First-principles data

compound, symmetry, method, remark, result
Au6Zn5Sn, P2/m, r2SCAN, -, volume-normalized absorption cross section of a small nanosphere in water (400–700 nm) 12 μm²/μm³; volume-normalized absorption cross section of a small nanosphere in water (700–1350 nm) 2.0 μm²/μm³
YbPt, No. 62, r2SCAN, -, net magnetization 0.00 μB per atom
MnSc2TeO8, No. 65, HSE06, -, calculated Eg^dir 2.63 eV; calculated electronic band gap Eg with SOC included 2.28 eV
FeAuAl2, P4/mmm, r2SCAN, -, interband imaginary permittivity ε″ at 3 eV 13; interband imaginary permittivity ε″ at 5 eV 9.7
V4Cr3Al, No. 123, r2SCAN, -, ⟨q_Bader⟩(V) 0.42 e; ⟨q_Bader⟩(Cr) -0.48 e; ⟨q_Bader⟩(Al) -0.21 e
Ir3Sn7, Im-3m, r2SCAN, -, interband imaginary permittivity ε″ at 0.5 eV 16; interband imaginary permittivity ε″ at 0.75 eV 14; interband imaginary permittivity ε″ at 1 eV 21; interband imaginary permittivity ε″ at 1.25 eV 28; interband imaginary permittivity ε″ at 1.5 eV 24; interband imaginary permittivity ε″ at 2 eV 20
Li3MnV(PO4)2F2, No. 2, HSE06, -, calculated Eg^dir 2.75 eV
HfCrCo, No. 74, r2SCAN, -, density of states at the Fermi level 0.69 per eV per atom
Sc3Ni8In, No. 160, r2SCAN, -, unscreened Drude plasma frequency ħω_p 2.92 eV; smallest eigenvalue of the unscreened plasma frequency tensor 2.66 eV; lowest bulk plasmon energy 11.80 eV; localized surface plasmon resonance quality factor −ε1/ε2 at 633 nm 0.44; solar absorptance of an opaque sample 37 %; fraction of daylight transmitted by a 10-nm-thick film 25 %
Mn3Ni12In, No. 123, r2SCAN, -, average volume of manganese atoms by Bader partitioning 10.1 Å3; average volume of nickel atoms by Bader partitioning 11.7 Å3; average volume of indium atoms by Bader partitioning 13.8 Å3
CsKPaCl6, No. 163, r2SCAN+rVV10, -, average volume of cesium atoms by Bader partitioning 40.6 Å3; average volume of potassium atoms by Bader partitioning 22.1 Å3; average volume of protactinium atoms by Bader partitioning 19.6 Å3; average volume of chlorine atoms by Bader partitioning 35.2 Å3
Co8RuS8, No. 225, r2SCAN, -, largest sphere-integrated spin magnetic moment 0.63 μB; energy difference E_non-AM − EAM between the most stable non-altermagnetic and altermagnetic orders -7.4 meV per magnetic atom
Rb3HoTm2S6, C2/m, HSE06, 4f levels left out, calculated bandgap energy 3.23 eV
Pt3In2As, No. 63, r2SCAN, -, Pt 5d projected DOS at the Fermi level (states/eV per Pt atom) 0.24; In 5s projected DOS at the Fermi level (states/eV per In atom) 0.071; In 5p projected DOS at the Fermi level (states/eV per In atom) 0.30; As 4s projected DOS at the Fermi level (states/eV per As atom) 0.055; As 4p projected DOS at the Fermi level (states/eV per As atom) 0.38
SrCa2Cu6, No. 191, r2SCAN, -, elastic constant C11 104 GPa; elastic constant C12 51.7 GPa; elastic constant C13 40.2 GPa; elastic constant C33 59.2 GPa; elastic constant C44 28.0 GPa
Ce3Pd4Si4, No. 71, r2SCAN, -, largest sphere-integrated spin magnetic moment 0.91 μB